{"compound": "orthorhombic ordered Cd0.25Zn0.625Hg0.125S0.25Te0.75", "space_group": "Amm2", "method": "SevenNet-0 (machine-learned potential)", "atomic volume [Å^3/atom]": 29}
{"compound": "MgCd4S5", "space_group": "I-4m2", "system": "(100) surface, 6.2 Å film", "method": "PBEsol", "electron affinity (EA) [eV]": 4.0}
{"compound": "MgHgZnTe3", "space_group": "Cm", "system": "(010) surface, 8.9 Å film", "method": "HSEsol", "electron affinity (EA) [eV]": 3.6}
{"compound": "cubic BaPdSi", "space_group": "P213", "system": "Ga substituting for Si, 1/8 substitution", "method": "r2SCAN", "average DOS within approximately ±0.4 eV of the Fermi level [states/eV per atom]": 0.388}
{"compound": "NaHgPO4", "space_group": "Cmcm", "method": "r2SCAN", "a-axis length [Å]": 5.858, "b lattice parameter [Å]": 9.396, "lattice parameter c [Å]": 6.463}
{"compound": "monoclinic ordered In0.4Al0.6P0.4As0.6", "space_group": "C2", "method": "HISS", "calculated band gap [eV]": 2.4}
{"compound": "tetragonal LiSr2RuO6(100)", "space_group": "I4/m", "system": "d_slab = 5.4 Å", "method": "HSE06", "calculated band gap [eV]": 2.4}
{"compound": "wurtz-stannite Cu2HgSiSe4", "system": "Tl substituting for Hg, 1/4 substitution", "method": "HSE06", "remark": "doubtful: it includes the strain energy of another functional's geometry", "energy of substitution [eV]": 0.6}
{"compound": "orthorhombic La3Pd2Au3", "space_group": "Cmcm", "method": "PET-OMAD-S (machine-learned potential)", "bulk modulus K [GPa]": 84}
{"compound": "tetragonal MgTi2FeIr2Ga2", "space_group": "P-4m2", "system": "neutral Fe-on-Mg antisite, 32-atom supercell", "method": "r2SCAN", "mean radial shift ⟨Δr⟩ of the defect's first neighbours (negative if inward) [Å]": -0.045, "largest host-atom relaxation distance [Å]": 0.096}
{"compound": "tetragonal IrCoPtAl(110)", "space_group": "P4mm", "system": "d_slab = 5.9 Å", "method": "r2SCAN", "average DOS within approximately ±0.2 eV of the Fermi level [states/eV per atom]": 0.537, "spin polarization around the Fermi energy [%]": -32.54, "highest spin moment of any atom [μ_B]": 2.255}
{"compound": "monoclinic FePt2Ni6(100)", "space_group": "C2/m", "system": "d_slab = 7.7 Å", "method": "HSE06", "calculated band gap [eV]": 0.0}